First-principles data

According to r2SCAN, YPt₂B₂C (I4/mmm) has a σ_abs/V for a small spherical nanoparticle in water at λ = 400–700 nm of 15 μm²/μm³ and a σ_abs/V for a small spherical nanoparticle in water at λ = 700–1350 nm of 11 μm²/μm³. At the r2SCAN level, Ca₃In₂Sn₄ (C2/m) shows a ρλ along the worst axis of 188 ×10⁻¹⁶ Ω m². According to r²SCAN+U shifted to the HSE06 gap, NaCrTi2O6 (C2/c) has a refractive index (589 nm, 53° from c) of 2.03, a real part of the refractive index at 589 nm with the electric field 31° off the a axis of 2.07 and a b-axis refractive index at 589 nm of 2.08. According to r2SCAN, delta1-LiZnPO₄ has a Zn quadrupolar coupling magnitude of 6.07 MHz, a highest pure quadrupole resonance frequency of zinc of 1.66 MHz, an EFG V_zz (P) of 0.41 ×10²¹ V/m² and a (V_xx − V_yy)/V_zz at the P site of 0.94. According to r2SCAN, DyMnB₄ (Pbam) has a 5d-projected electron count per Dy site in the occupied bands of 2.1, a band center ε_5d − E_F of occupied Dy states of -4.19 eV, a 3d-projected electron count per Mn site in the occupied bands of 5.6, a band center ε_3d − E_F of occupied Mn states of -2.72 eV, a 2p-projected electron count per B site in the occupied bands of 2.5 and a band center ε_2p − E_F of occupied B states of -4.54 eV. According to r²SCAN shifted to the HSE06 gap, LaHgO₂Br (P2₁/m) has a refractive index in the long-wavelength limit of 2.10, a high-frequency dielectric constant ε_∞ of 4.40, an index of refraction n for 589 nm light of 2.16, an optical anisotropy Δn in the long-wavelength limit of 0.094, a birefringence Δn at 589 nm of 0.106 and an Abbe number (ν_d) of 26. According to r2SCAN, SrOs4Sb12 (Im-3) has a Fermi-level DOS including spin-orbit effects of 0.74 per eV per atom. According to r2SCAN, CaLaPH2 (Cmcm) has an electron effective mass m_e* along the c direction of 0.25 m0, an electron effective mass along [100] of 0.45 m0 and an effective mass of electrons along the crystallographic b axis of 1.0 m0. According to r2SCAN, CaGa2Al4 (P42/mnm) has a shortest Ga–Al bond length of 2.58 Å and a shortest Ca–Ga bond length of 3.15 Å. According to HSE06, Cu₂InF₆ (C2/m) has a calculated bandgap energy of 0.00 eV. At the r2SCAN level, Y₃NS₂ (Immm) shows a L* value of 65, a colour parameter a* of 15, a CIE b* of 45 and a CIELAB chroma of 48. According to r2SCAN, Pd₂SnSi (P2₁/m) has a 3p-projected electron count per Si site in the occupied bands of 2.6 and a band center ε_3p − E_F of occupied Si states of -4.05 eV. According to r²SCAN+rVV10, K₄InNp₃Se₈ (R-3m) has a mean Bader charge on potassium atoms of 0.80 e, a mean Bader charge on indium atoms of 1.22 e, a mean Bader charge on neptunium atoms of 1.81 e and a mean Bader charge on selenium atoms of -1.23 e. At the r²SCAN+rVV10 level, Rb₄SnGeSe₆ (P1) shows an energy above the convex hull of 2 meV atom⁻¹, a cohesive energy per atom of 3.30 eV per atom, a ρ of 4.03 g/cm^3 and a heat of formation with spin-orbit effects included of -1.041 eV per atom. At the r²SCAN+rVV10 level, CsYMgI₆ (P312) shows a V/N of 47.8 Å^3/atom. At the r²SCAN+U level, Cu₂Mn₃O₈ (C2/m) shows a 3d-projected electron count per Cu site in the occupied bands of 9.2, a band center ε_3d − E_VBM of occupied Cu states of -2.28 eV, a 3d-projected electron count per Mn site in the occupied bands of 4.8, a band center ε_3d − E_VBM of occupied Mn states of -4.43 eV, a 2p-projected electron count per O site in the occupied bands of 5.0 and a band center ε_2p − E_VBM of occupied O states of -3.81 eV.